Task: estimate the LDA result for Cu at the Sn position in Nb2ZrSnS8 in No. 156 (1 of 4 replaced).
Answer: density of states within about 0.4 eV of the Fermi energy 0.443 states/eV per atom

Q: What does HLE16 give for the Ag3LiCl4(100) surface in No. 121 (film thickness 14.5 Å)?
A: The E_vac − E_CBM is 5.3 eV.

Q: What does rVV10 give for GaAlSeS in P-3m1?
A: The minimum optical phonon frequency ω_min at the Γ point (imaginary modes negative) is 20.79 cm^-1.

Task: estimate the r2SCAN+rVV10 result for Ga substituting for Ni in L12 Ni3Fe in Pm-3m (1 in 24).
Answer: density of states within about 0.4 eV of the Fermi energy 0.641 states/eV per atom, spin polarization ratio near the Fermi energy -56.07 %, total spin magnetic moment of the cell 40.8 μB and maximum atom-resolved spin moment 3.190 μB

Q: What does PBEsol give for the MoCo2Si3(11-20) surface in No. 160 (film thickness 9.5 Å)?
A: The average nearest-neighbour interatomic distance is 2.277 Å, the slab thickness between the outermost nuclei is 7.685 Å and the minimum atomic pair distance r_min is 2.232 Å.

Q: What does MS-B86bl give for an atomically thin sheet of Bi2SbGaTe6 in No. 6 (N = 2 layers)?
A: The VBM depth below vacuum is 4.9 eV.

Q: What does HSE06 give for the (001) surface of BaIrIn2 in Cmcm (16.1 Å film) (remark: doubtful: it includes the strain energy of another functional's geometry)?
A: The surface energy γ is 0.8 J m⁻².

Task: estimate the r2SCAN result for the InSc2N(001) surface in No. 63 (film thickness 11.2 Å).
Answer: density of states within about 0.2 eV of the Fermi energy 0.552 states/eV per atom

Task: estimate the HSE06 result for Ba2Y2O5 in C2/m.
Answer: calculated energy band gap 4.4 eV

Task: estimate the HSEsol result for P at the N position (site 4 of 5) in Zr6HfC2N5 in No. 44 (1 of 10 replaced).
Answer: density of states within about 0.4 eV of the Fermi energy 0.235 states/eV per atom

Task: estimate the GAM result for vanadium at the Fe position in L12 GaFe3 in No. 221 (1 of 24 replaced) (remark: doubtful: it includes the strain energy of another functional's geometry).
Answer: energy of substitution 0.6 eV

Task: estimate the r2SCAN result for Bi at the Sn position (6-fold site) in Sn4SbP2 in No. 166 (1 of 16 replaced).
Answer: density of states within about 0.4 eV of the Fermi energy 0.303 states/eV per atom